| crystal | symmetry | case | method | remark | result |
|---|---|---|---|---|---|
| (11-20) GeHfO3 surface | R3m | 8.6 Å thick film | DFT-PBEsol | - | electron affinity (EA) 2.73 eV |
| ordered Li3Ba2Ta0.5Nb0.5N4 | C2 | - | MS0 | doubtful: it includes the strain energy of another functional's geometry | formation energy per atom -0.95 eV per atom |
| Ag2GaSc4Zn | R-3m | point defect Mg_Sc (next to 4 Ag, 3 Ga and 1 Zn), site fraction 1/16 | DFT-r2SCAN | - | N(E) within ~0.4 eV of EF 0.705 states/eV per atom |
| zincblende gallium monophosphide | - | point defect Co_Ga, site fraction 1/27 | DFT-PBEsol | doubtful | M_tot per cell 0.250 μ_B; largest atomic spin magnetic moment 0.149 μ_B |
| Co4Cu3O8Pt | R-3m | - | DFT-r2SCAN | - | E_mix (ref. PtCoO2 and CuCoO2, both R-3m) 30.99 meV per atom |
| cubic zirconium trialuminide | - | point defect Lu_Zr, site fraction 1/8 | DFT-r2SCAN | - | N(E) within ~0.4 eV of EF 0.387 states/eV per atom |
| In2LaPd9 | P4/mmm | point defect Mg_In, site fraction 1/4 | DFT-HSE06 | - | N(E) within ~0.4 eV of EF 0.430 states/eV per atom |
| Rh7Co | Fm-3m | - | DFT-PBEsol | not the ground state | N(E) within ~0.4 eV of EF 1.369 states/eV per atom; spin polarization near the Fermi level 1.07 %; largest atomic spin magnetic moment 1.867 μ_B |
| Y3IrPd2Al3 | P-62m | (10-10) surface, 18.1 Å film | DFT-HSE06 | - | E_vac − EF 2.96 eV |
| Al4Ir2NiPt | P4mm | - | DFT-HSE06 | - | N(E) within ~0.2 eV of EF 0.178 states/eV per atom |
| (100) LaO2TeY surface | I4mm | 8.0 Å thick film | r2SCAN+rVV10 | - | surface energy γ 1.11 J m-2 |
| FeSSe | P2_1/c | point defect Cl_S, site fraction 1/8 | SCAN+rVV10 | doubtful: it includes the strain energy of another functional's geometry | energy of substitution 1.10 eV |
| AgAlO2 | Pna21 | (100) surface, 13.4 Å film | rev-vdW-DF2 | doubtful: it includes the strain energy of another functional's geometry | surface energy γ 1.28 J m-2 |
| Al9Mg5 | R-3m | point defect Mg_Al^× (site 2 of 3), 56-atom cell, Mg-rich growth conditions | DFT-HSE06 | doubtful: it includes the strain energy of another functional's geometry | energy of formation 0.06 eV |
| CaMg3N6Nb2 | P1 | - | TPSS | - | effective mass of electrons 0.62 mₑ |
| (100) B3Hf2 surface | Cmcm | 5.2 Å thick film | DFT-HSE06 | doubtful: it includes the strain energy of another functional's geometry | surface energy γ 3.76 J m-2 |
| Mo3S6Te2Zr | P3m1 | point defect V_Mo^× (site 3 of 3), 36-atom supercell, elemental reference states | MS-PBEl | doubtful: it includes the strain energy of another functional's geometry | energy of formation 3.99 eV |
| (100) BiGaHf2Ni2 surface | I-42d | 8.5 Å thick film | DFT-PBEsol | - | surface energy γ 1.88 J m-2 |
| FeTa2O6 | C2/m | - | DFT-HSE06 | - | formation energy per atom -2.66 eV per atom |
| (010) α-GaHO2 surface | Pnma | 7.4 Å thick film | SevenNet-0 (machine-learned potential) | - | surface energy γ 1.12 J m-2 |
| GaS | C2/m | - | rev-vdW-DF2 | - | G_Hill 22.50 GPa; Young's modulus E in the Hill approximation 55.31 GPa; Poisson's ratio (Voigt–Reuss–Hill average) 0.229 |
| Sc4ZrNi2Bi | Fmmm | Ag substituting for Bi, 1 in 4 | optPBE-vdW | - | N(E) within ~0.4 eV of EF 1.137 states/eV per atom |
| indium orthovanadate-V | - | - | LAK | - | calculated largest spacing between adjacent energy levels near the Fermi level 2.106 eV; calculated occupied-unoccupied gap 2.106 eV |
| Mg2O3S2Zn3 | P1 | - | DFT-r2SCAN | - | average volume per atom 14.8 A^3/atom |